DFT results

Task: estimate the SevenNet-l3i5 (machine-learned potential) result for manganese aluminum (space group Pm-3m) (+2% biaxial strain in (111), no Poisson relaxation) (remark: without LO-TO splitting).
Answer: highest phonon wavenumber at q = 0 (without LO–TO splitting) 298 cm^-1

Measurements on unstrained PdNiGe (PbFCl type, P4/nmm) find a = 3.595, c = 6.272 Å (X-ray diffraction) and a density of 9.74 g/cm³ (X-ray density, X-ray diffraction).
Task: estimate the r2SCAN result for PdNiGe (space group P4/nmm) (under biaxial strain of +0.75% in the (110) plane).
Answer: a 3.612 Å, cell length c 6.261 Å, ρ 9.669 g/cm3, mean nearest-neighbour distance 2.401 Å, d_min(Pd–first shell) 2.475 Å and d_max from Pd to its first coordination shell 3.106 Å

Q: What does PET-OMAD-S+D3(BJ) (machine-learned potential) give for Li2ZnBrCl3 (space group Cm)?
A: The transverse elastic wave velocity in the polycrystal is 1.663 km s⁻¹ and the elastic Debye temperature θ_D is 198.2 K.

Task: estimate the r2SCAN+rVV10 result for LiPd2Ni9 (space group P-3m1).
Answer: atomic volume 11.3 Å³/atom